First-principles data

amorphous HfO2 on monolayer WS2, W atom (bonded to 6 S at 2.39 to 2.40 Å; 3.1 Å into the monolayer WS2 from the interface) in a stack; HSE06 ΔSCF on HSE06+D3(BJ) geometries (remark: atoms' shifts narrowly missed their lab check; one small model of the interface); core-level W 4f binding-energy shift (relative to the mean line inside the monolayer WS2): 0.00 eV
MoI$_4$ + SiI$_3$ → MoI$_3$ + SiI$_4$ reaction with all species adsorbed on the Si-terminated (112) surface of the tetragonal phase of MoSi$_2$; harmonic transition-state theory on r2SCAN+rVV10//rev-vdW-DF2 (remark: the same calculation in rev-vdW-DF2 missed its lab check on barriers; an adsorbate has partly split; close to its periodic image, so may depend on the cell's size; only an estimate, as no saddle converged); log10 of the backward rate constant in s⁻¹ (300 °C, per site at unit coverages): -7.6
the gas-phase reaction SiMe(OH)3 → Si(OH)3 + Me; PBE0-D3(BJ); Si-C distance to the leaving ligand in the reactant: 1.846 Å; total Wiberg-Mayer bond order to the leaving ligand: 0.82; relaxed force constant of the bond that breaks: 309 N/m; Bader charge on the leaving ligand in the reactant: -0.70 e; electronic dissociation energy to unrelaxed fragments: 447 kJ/mol
Al–amidinate cleavage on Al/Ir-terminated IrAl(110) (Al(CH$_3$CH(CH$_2$)CH$_3$)2(Me-amd)* → Al(CH$_3$CH(CH$_2$)CH$_3$)2* + Me-amd*), Me-amd: N,N'-dimethylacetamidinate; harmonic transition-state theory on rev-vdW-DF2 (remark: this method missed its lab check on barriers; the saddle has no imaginary mode on a rigid slab); log10 of the forward rate constant in s⁻¹ (200 °C): 12.1; log10 of the forward rate constant in s⁻¹ (300 °C): 12.4; log10 of the forward rate constant in s⁻¹ (400 °C): 12.5; log10 of the backward rate constant in s⁻¹ (300 °C, per site at unit coverages): 9.2; log10 of the reaction probability per collision from the gas (300 °C): 0.0
Al on Hf's site in a stack of monoclinic HfO2(010) between Mo(110) electrodes with 5.6 more O per nm², 3.3 Å from the electrode's outer plane at interface 1, in the monoclinic HfO2, at a site bonded to 7 O, 9.4×10¹³ per cm²; PBEsol (remark: one site in one model; includes another atom's leaving its site); number of Bader electrons that the electrode gains from the defect: -0.47; Bader charge of the Al atom: 2.52 e
beta-gallium oxide, oxygen monovacancy (V_O), threefold (two octahedral Ga neighbors) O site, charge +2, no free-carrier scattering, 1e20 defects/cm³; r2SCAN + T-matrix and Boltzmann transport (remark: this method missed its lab check on dopants that give free carriers; the defect's scattering is probably a little low; a lower structure may have been missed; this charge state may not be the stable one); mean phonon-defect scattering rate (1.5 THz): 20 ns⁻¹; mean phonon-defect scattering rate (2 THz): 200 ns⁻¹; mean phonon-defect scattering rate (3 THz): 110 ns⁻¹; mean phonon-defect scattering rate (4 THz): 130 ns⁻¹; mean phonon-defect scattering rate (6 THz): 140 ns⁻¹
MgO [Fm-3m], N on O's site next to Na on Mg's site, charge +3, C1 symmetry, local vibrational mode: the highest of 3; r2SCAN (remark: its lab check passed, but had no case like this); isotope shift of the harmonic wavenumber (¹⁵N in place of ¹⁴N at the defect's N): -19.1 cm-1
self-supporting (001)-cut sheet of tetragonal anatase (I41/amd) TiO$_2$ made up of 5 layers of cations, bare; r2SCAN+rVV10 (remark: not checked against measurements); mean bond length in cation layer 1 (counted from the surface, mean of both faces): 1.879 Å; mean bond length in cation layer 2 (counted from the surface, mean of both faces): 1.944 Å; mean bond length in cation layer 3 (counted from the surface, mean of both faces): 1.945 Å
bilayer of α-In2Se3 (fourfold side up) on α-In2Se3 (fourfold side down) sliding from AbBcA BcAaB to AbBcA CaBbC stacking, sites lettered from the bottom, anions in capitals; LDA (remark: not checked against measurements); lattice constant (fixed at the lone layer's): 3.982 Å; peak interlayer shear stress (out of AbBcA BcAaB stacking): 518 MPa
gas-phase dissociation Se(OH)(OiPr)⁻ → Se(OiPr)⁻ + OH; ωB97M-V//ωB97X-D3(BJ) (remark: not checked against measurements); dissociation energy at 0 K: 1.75 eV
oxygen adatom on cobalt (0001); RPBE; distance to the nearest Co atom (at its lowest site): 1.88 Å; height above the clean surface's outermost atom (at its lowest site): 1.20 Å; Bader charge (at its lowest site): -0.96 e; magnitude of its Hirshfeld spin moment (at its lowest site): 0.18 μB; energy in the hcp hollow less that in the fcc hollow: -0.110 eV
O-loss channel forming MoBr$_3$⁻ in DEA to gaseous MoOBr$_3$; r2SCAN-D4//ωB97X-D3(BJ) (remark: not checked against measurements); thermochemical threshold energy at 0 K: 3.81 eV
H-terminated Si(100)-(2×1), one H per dimer atom, etch step H2O2(g) → H2O (near the surface, with no covalent bond to it) + O (on its neighbour Si and the site's own Si), with the surface's Si-Si (the named bond) parted (the first reaction of H2O2 near the Si-Si back bond of (*Si)SiF3; once the site has reacted with 2 HF), 1.18 nm² cell; HSE06-D3(BJ)//r2SCAN+rVV10 with a CCSD(T) cluster correction (remark: not checked against measurements); adsorption energy before reaction (negative if bound): -0.30 eV; reaction energy (from the separated reactants to the product): -5.87 eV
the gas-phase silylation Ni(CH2CHCH2)Cp + SiH4 → Ni(CH2CHCH2)(SiH3) + CpH; ωB97X-D3(BJ); activation entropy at 298 K and 1 bar (from separated reactants, singlet path): -146.8 J/(mol K); zero-point contribution to the activation enthalpy (from separated reactants, singlet path): 1.1 kJ/mol
clean (001)-oriented monoclinic HfO$_2$ surface, surface O atom (bonded to W of the adsorbate; 2.8 Å above the adsorbate-free surface's top heavy atom) beside reacted WF6 (split into F5OW (with O from the slab, on Hf) and F (on Hf)), coverage 0.95 per nm²; r2SCAN ΔSCF on r2SCAN+rVV10 geometries (remark: its lab check passed, but had no case like this; the surface is metastable, as it has a lower form; other products may be lower; less sure, as electrons probably drifted into a level that the hole pulls down); core-level O 1s binding energy (from the vacuum level of the adsorbate-free surface, calibrated to one measured line): 538.30 eV; core-level O 1s binding-energy shift (relative to the substrate's own line): 2.26 eV; final-state (screening) part of the O 1s shift (relative to the substrate's own line): 0.24 eV
amorphous Ga-Zn oxide (Ga:Zn = 2:1), H atom (neighbours Ga at 1.73 Å (which has 4 O), Ga at 1.83 Å (4 O); nearest O at 2.50 and 2.53 Å) at an O vacancy holding two H (charge +2; as one H on metal and a hydroxyl; the missing O was bonded to 3 Ga; nearest metals Ga at 1.6 Å, Ga at 2.0 Å, Ga at 2.3 Å, Zn at 3.1 Å and Ga at 3.2 Å); r2SCAN (remark: such values missed their lab check, which had only other elements; a learned potential made the glass); quadrupole coupling C_Q of ²H: 0.057 MHz; field-gradient asymmetry η: 0.28
SiClI$_2$(ads) → SiI$_2$(ads) + Cl(ads) on NiSi(111) with mixed Ni/Si termination; harmonic transition-state theory on r2SCAN+rVV10//rev-vdW-DF2 (remark: the same calculation in rev-vdW-DF2 missed its lab check on barriers; the surface itself rearranges; a bond is so stretched that an adsorbate may be little more than its pieces); log10 of the backward rate constant in s⁻¹ (300 °C, per site at unit coverages): 1.4
monoclinic ZrO2 [P21/c], interstitial H next to interstitial O, charge 0, spin 1/2, about C1 symmetry; DD-PBE0 on HSE06 geometries (remark: this charge is never the stable one); net spin on all the H atoms: 0.00 electrons; net spin on all the O atoms: 1.02 electrons; net spin on all the Zr atoms: -0.02 electrons
bare copper(111), reaction [C4H9S]* + Ru(tmm)(CO)3 → [C4H9S]Ru(tmm)(CO)2* + CO (Ru(tmm)(CO)3 = tricarbonyl(trimethylenemethane)ruthenium) at a full inhibitor layer of butanethiol (bound by BuSH → C4H9S* + ½ H2; 6.1 per nm²), 1.48 nm² cell; rev-vdW-DF2//r2SCAN+rVV10 (remark: not checked against measurements; from a constrained structure, not a true saddle); transition-state energy (relative to the separated reactants): 7.51 eV; activation barrier (from the adsorbed state): 7.78 eV
single Mo adatom on the Ru_0.75Mg_0.25 top layer of Ru(0001); transition-state theory on RPBE with PBEsol's prefactor (remark: not checked against measurements; the added element's arrangement is assumed); rate per path of hopping in the easiest direction (25 °C): 1.4e-26 s⁻¹; rate per path of hopping in the easiest direction (100 °C): 7.7e-19 s⁻¹; rate per path of hopping in the easiest direction (250 °C): 5e-10 s⁻¹; rate per path of hopping in the easiest direction (400 °C): 3.8e-05 s⁻¹
interstitial H near the interface of amorphous HfO2 on amorphous SiO2, 0.8 Å into the amorphous SiO2 from interface 1, bonded to 1 O at charge +1, bonded to 1 Hf at charge -1, Fermi level at the VBM of amorphous HfO2, against H2 molecules; HISS (remark: one site in one model; includes a wider rearrangement of the stack; not converged with the cell's size; not checked against measurements); formation energy (charge -1): 4.90 eV
SiHCl$_3$(ads) on TaSi$_2$(10$\bar{1}$2) with Si termination; r2SCAN+rVV10//rev-vdW-DF2 (remark: the same calculation in rev-vdW-DF2 missed its lab check on binding energies; some starts fell apart, so it may be short-lived); harmonic free energy of adsorption at 10 Pa (200 °C): 0.78 eV; harmonic free energy of adsorption at 10 Pa (300 °C): 1.01 eV; harmonic free energy of adsorption at 10 Pa (400 °C): 1.24 eV
gas-phase reaction Zr(MeCp)(OMe)3 → Zr(MeCp)(OMe)2 + OMe; ωB97M(2)//PBE0-D3(BJ) (remark: not checked against measurements); bond dissociation enthalpy at 298 K: 444.4 kJ/mol
orthorhombic Pca2_1 HfO$_2$:Sc (6.25% of cation sites) with compensating vacancies on 1.56% and additional uncompensated vacancies on 3.12% of the O sites, stress-free, one quasi-random Hf30Sc2O61 cell, uniform polarization reversal with oxygen crossing the cation planes, through Pbcm; LDA (remark: the same calculation in r2SCAN+rVV10 missed its lab check; real films switch at far lower fields); intrinsic coercive field from the path's steepest slope (forward): 17.4 MV/cm; intrinsic coercive field from the path's steepest slope (backward): 16.8 MV/cm
Ga(NEt2)3 adsorbed on hydroxylated α-Al2O3(0001), with 15.3 bridging OH per nm², coverage 0.73 per nm², intact; r2SCAN+rVV10 (remark: a bond of the surface opens); deformation energy of the surface: 0.92 eV; deformation energy of the adsorbate: 1.36 eV; interaction energy of the deformed adsorbate and surface: -3.62 eV; nonlocal dispersion term of the adsorption energy: -1.02 eV
gas-phase oxidative addition of NH$_3$ to Mo(C$_6$H$_6$)(CO)$_2$ to form MoH(C$_6$H$_6$)(NH$_2$)(CO)$_2$; ωB97M-V//ωB97X-D3(BJ) (remark: this method missed its lab check on transition metals' reaction enthalpies); reaction enthalpy at 298 K: -32.5 kJ/mol; Gibbs energy of reaction at 100 °C and 1 bar: 21.2 kJ/mol; Gibbs energy of reaction at 200 °C and 1 bar: 35.6 kJ/mol; Gibbs energy of reaction at 300 °C and 1 bar: 49.8 kJ/mol; Gibbs energy of reaction at 400 °C and 1 bar: 63.8 kJ/mol
a-InGaZnO (In:Ga:Zn = 3:1:1), O atom (bonded to 2 In, 1 Ga and 1 Zn at 2.05 to 2.12 Å), defect-free, quenched sample 3; r2SCAN with semicore states (remark: such values missed their lab check; a learned potential made the glass); quadrupole coupling C_Q of ¹⁷O: 1.90 MHz
amorphous InGaZnO4 of low density (5.24 g/cm³), O atom (neighbours Ga at 1.87 Å (which has 4 O), In at 2.02 Å (4 O), Zn at 2.17 Å (4 O); 1.84 Å from the defect) at an O vacancy (charge +2; the missing O was bonded to 1 In, 2 Ga and 1 Zn; nearest metals Ga at 1.9 Å, Ga at 2.0 Å, Zn at 2.1 Å, In at 2.5 Å and Zn at 3.7 Å), 1 eV broadening, energy scale calibrated to ZnO's measured peak; r2SCAN with half a core hole (remark: not checked against measurements; a learned potential made the glass; includes a lasting rearrangement of the glass); peak cross-section of the O K-edge absorption (1st of 3 peaks): 0.85 Mb; peak cross-section of the O K-edge absorption (2nd of 3 peaks): 0.80 Mb; peak cross-section of the O K-edge absorption (3rd of 3 peaks): 0.79 Mb
amorphous In-Ga-O with In:Ga = 1:5, Ga atom (bonded to 4 O; 3.93 Å from the defect) at interstitial H (charge -1; as a hydroxyl; nearest metals Ga at 2.6 Å, Ga at 2.6 Å, Ga at 2.7 Å, Ga at 2.8 Å and Ga at 2.8 Å); LAK on r2SCAN geometries (remark: such values missed their lab check; a learned potential made the glass; metals trap two of the electrons, and in HSE06 such forms are almost never as stable as charge +1; includes a lasting rearrangement of the glass); quadrupole coupling C_Q of ⁷¹Ga: -15.4 MHz
aqueous [Cu(C2H4NO2)2(H2O)], square pyramidal, doublet, ligand bound by 2 amine N and 2 carboxyl O; ligand, in any protonation state: glycinate; B3LYP-D4/C-PCM with no outer waters; highest harmonic wavenumber: 3844 cm-1
bromellite (beryllium oxide), F incorporated on the O sublattice next to a H interstitial defect, in its lowest form at each charge; HSE06 (remark: not checked against measurements); relaxation volume (charge 0): 7.9 Å³; slope of the formation energy with tensile biaxial strain in the (001) plane (charge 0): -169 meV/%; slope of the formation energy with tensile strain under uniaxial stress along [100] (charge 0, minimum over orientations): -84 meV/%; slope of the formation energy with tensile strain under uniaxial stress along [100] (charge 0, maximum over orientations): -22 meV/%
a-InGaZnO (In:Ga:Zn = 1:4:1), O atom (bonded to 2 Ga and 1 Zn at 1.83 to 2.06 Å), defect-free, quenched sample 1; LAK on r2SCAN geometries (remark: such values missed their lab check; a learned potential made the glass); quadrupole coupling C_Q of ¹⁷O: 3.89 MHz